{"formula": "La,W-codoped polar orthorhombic ZrO2 (Pca2₁) with 12.5% La and 6.25% W on the cation sites", "case": "σ = 0, Zr26La4W2O64 SQS (one configuration), monodomain, direction 1 = longest axis, direction 3 = +P defined from the fluorite structure", "xc": "HSE06", "remark": "not checked against measurements", "piezoelectric constant e33 [C/m²]": -2.11, "piezoelectric constant e31 [C/m²]": -3.22, "piezoelectric constant e32 [C/m²]": -1.53, "piezoelectric constant e15 [C/m²]": -0.42, "piezoelectric constant e24 [C/m²]": 0.17}
{"formula": "Ca,W-codoped polar orthorhombic HfO2 (Pca2₁) with 6.25% Ca and 6.25% W on the cation sites", "case": "σ = 0, Hf28Ca2W2O64 SQS (one configuration), monodomain, direction 1 = longest axis, direction 3 = +P defined from the fluorite structure", "xc": "r²SCAN+rVV10", "remark": "not checked against measurements", "piezoelectric constant e33 [C/m²]": -1.46, "piezoelectric constant e31 [C/m²]": -1.89, "piezoelectric constant e32 [C/m²]": -1.49, "piezoelectric constant e15 [C/m²]": -0.25, "piezoelectric constant e24 [C/m²]": 0.66}
{"formula": "Sc,W-codoped polar orthorhombic HfO2 (Pca2₁) with 12.5% Sc and 6.25% W on the cation sites", "case": "σ = 0, Hf26Sc4W2O64 SQS (one configuration), monodomain, direction 1 = longest axis, direction 3 = +P defined from the fluorite structure", "xc": "LDA", "remark": "not checked against measurements", "piezoelectric constant e33 [C/m²]": -1.60, "piezoelectric constant e31 [C/m²]": -1.74, "piezoelectric constant e32 [C/m²]": -1.55, "piezoelectric constant e15 [C/m²]": -0.27, "piezoelectric constant e24 [C/m²]": 0.67}
{"formula": "wurtzite GaN with Be on 25% of the cation sites and Zr on 25% of the cation sites", "case": "stress-free, one quasi-random Ga24Be12Zr12N48 cell, single domain", "xc": "LDA", "remark": "not checked against measurements", "piezoelectric constant e33 [C/m²]": 1.68, "piezoelectric constant e31 [C/m²]": -0.49, "piezoelectric constant e15 [C/m²]": -0.20, "piezoelectric constant e31,f of a clamped film [C/m²]": -1.27}
{"formula": "orthorhombic HfO2 (Pca21, No. 29) with 6.25% of its cations replaced by La, one (001) cation plane being filled before the adjacent one is started, and 1.56% of its O sites left vacant to balance the charge", "case": "no applied stress, Hf30La2O63 model cell, single-domain crystal, axis convention: 1 the longest axis, 3 parallel to P on the fluorite-referenced branch", "xc": "LDA", "remark": "not checked against measurements", "piezoelectric constant e33 [C/m²]": -1.59, "piezoelectric constant e31 [C/m²]": -1.30, "piezoelectric constant e32 [C/m²]": -1.49, "piezoelectric constant e15 [C/m²]": -0.17, "piezoelectric constant e24 [C/m²]": 0.68}
{"formula": "Nd-doped polar orthorhombic ZrO2 (Pca2₁) with Nd on 6.25% of cation sites and charge-compensating vacancies on 1.56% of O sites", "case": "one Zr30Nd2O63 quasi-random supercell as a single-domain (111) film, equibiaxial strain of -2%, Voigt axes set with 1 on the long axis and 3 on the polarization vector counted from the fluorite structure", "xc": "PBEsol", "remark": "not checked against measurements; functionals disagree widely", "piezoelectric constant e33 [C/m²]": -1.67}